Calculated properties

Formula, Space group, Case, Functional, Result, experiment
Ta₄AuC₂As, P-6m2, under biaxial strain of -0.8% in the (0001) plane, DFT-r2SCAN, atomic volume 14.4 Å³ per atom, -
Al5GaP5As, Pmm2, -, GFN1-xTB (tight binding), atomic volume 21.6 Å³ per atom, -
Al₂Ti₂O₇, C2/m, -, DFT-PBEsol, atomic volume 11.4 Å³ per atom, -
4H-ZnS, P6₃mc, "+5.4% shear, axes [0001] and [1-100]", DFT-HSE06, calculated band gap 3.22 eV, "unstrained ZnS (4H, P63mc): band gap = 3.85 eV"